First-principles data

## Ti (P63/mmc), O migration by the interstitial mechanism, in the fastest direction, nearly isotropic, under 1 bar of O2, as if the solution stayed dilute and no compound formed
r2SCAN+rVV10 + harmonic transition-state theory on rescaled r2SCAN geometries and vibrations results
remark: the same calculation in r2SCAN missed its lab check on diffusivities; beyond the dilute limit, so only a formal value
log10 P (permeability in atoms/m/s, T = 100 °C): 70.2
log10 P (permeability in atoms/m/s, T = 400 °C): 46.9
log10 P (permeability in atoms/m/s, T = 800 °C): 36.2

## Ru2Al3 (I4/mmm), diffusion of interstitial N, fastest diffusion direction, in the (001) plane, p(NH3) = p(H2) = 1 bar, assuming a dilute solution and no compound formation
r2SCAN+rVV10 + harmonic transition-state theory on rescaled r2SCAN geometries and vibrations results
remark: not checked against measurements; reaching this path from the most stable site may cost more
log10 P (permeability in atoms/m/s, T = 100 °C): -8.2
log10 P (permeability in atoms/m/s, T = 400 °C): 5.9
log10 P (permeability in atoms/m/s, T = 800 °C): 12.6

## Nb (Im-3m), diffusion of interstitial N, exposed to NH3 and H2 at 1 bar each, extrapolated from infinite dilution, ignoring compound formation
r2SCAN+rVV10 + harmonic transition-state theory on rescaled r2SCAN geometries and vibrations results
remark: the same calculation in r2SCAN missed its lab check on diffusivities; beyond the dilute limit, so only a formal value
log10 P (permeability in atoms/m/s, T = 100 °C): 35.0
log10 P (permeability in atoms/m/s, T = 400 °C): 30.0
log10 P (permeability in atoms/m/s, T = 800 °C): 28.0

## CuAl2 (I4/mcm), diffusion of interstitial B, along [001], the fastest diffusion direction, p(B2H6) = p(H2) = 1 bar, assuming a dilute solution and no compound formation
r2SCAN + harmonic transition-state theory results
remark: not checked against measurements
log10 P (permeability in atoms/m/s, T = 100 °C): 9.4
log10 P (permeability in atoms/m/s, T = 400 °C): 17.5

## HfN (Fm-3m), F migration by the interstitial mechanism, under 1 bar each of HF and H2, as if the solution stayed dilute and no compound formed
r2SCAN + harmonic transition-state theory results
remark: not checked against measurements
log10 P (permeability in atoms/m/s, T = 100 °C): -45.9
log10 P (permeability in atoms/m/s, T = 400 °C): -17.6
log10 P (permeability in atoms/m/s, T = 800 °C): -4.4

## Ni3Al (Pm-3m), diffusion of interstitial O, p(O2) = 1 bar, dilute-solution approximation, compound formation neglected
RPBE + harmonic transition-state theory on rescaled r2SCAN geometries and vibrations results
remark: not checked against measurements; run without spin, though r2SCAN would give the crystal moments
log10 P (permeability in atoms/m/s, T = 100 °C): 7.4
log10 P (permeability in atoms/m/s, T = 400 °C): 12.0
log10 P (permeability in atoms/m/s, T = 800 °C): 14.2

## Ir (Fm-3m), B migration by the interstitial mechanism, under 1 bar each of B2H6 and H2, as if the solution stayed dilute and no compound formed
r2SCAN + harmonic transition-state theory results
remark: this method missed its lab check on diffusivities; beyond the dilute limit, so only a formal value
log10 P (permeability in atoms/m/s, T = 400 °C): 3.6
log10 P (permeability in atoms/m/s, T = 800 °C): 12.7

## Mo3Al (Pm-3n), diffusion of interstitial Cl, exposed to HCl and H2 at 1 bar each, extrapolated from infinite dilution, ignoring compound formation
r2SCAN+rVV10 + harmonic transition-state theory on rescaled r2SCAN geometries and vibrations results
remark: not checked against measurements
log10 P (permeability in atoms/m/s, T = 100 °C): -85.4
log10 P (permeability in atoms/m/s, T = 400 °C): -39.7
log10 P (permeability in atoms/m/s, T = 800 °C): -18.5